Calculated properties

- Pca2₁ HfO$_{2}$ with an uncompensated oxygen-vacancy concentration of 3.12% of the O sublattice, stress-free, Hf32O62 cell: r²SCAN+rVV10 (remark: not checked against measurements) lattice parameter a 5.230 Å, b-axis lattice parameter 5.015 Å, lattice constant c 5.025 Å
- otherwise hydrogen-covered silicon (001)-(2×1) surface, reaction BH2* + H* → BH* + H2(g) (elimination from an adsorbed fragment; the group's H leaves with the other site's H) at neighbouring atoms of two dimers in one row (Ge-BH2 and Ge-H), 2.36 nm² cell: rev-vdW-DF2//r²SCAN+rVV10 (remark: not checked against measurements; other bonds change too; the path's product lies well above the lowest; the surface rearranged as it relaxed) reaction energy with products at infinite separation 1.72 eV, reaction energy to the adsorbed products, before desorption 1.66 eV, desorption energy of the gas-phase product 0.06 eV
- ZrO$_{2}$:La (Pca2₁, 6.25% cation-site substitution, 1.56% of O sites vacant for charge balance), (111) film at -3% biaxial strain, one quasi-random Zr30La2O63 cell: r²SCAN+rVV10 average AIM (Bader) charge of La 2.14 e, average AIM (Bader) charge of Zr 2.68 e, average AIM (Bader) charge of O -1.34 e
- In-Zn-O in the amorphous phase (In:Zn at. ratio 1:2), Zn atom (bonded to 4 O at 1.90 to 1.99 Å), defect-free, quenched sample 1: r2SCAN (remark: such values missed their lab check; a learned potential made the glass) ⁶⁷Zn quadrupole coupling C_Q (eQV_zz/h) -18.1 MHz, η$_{Q}$ 0.33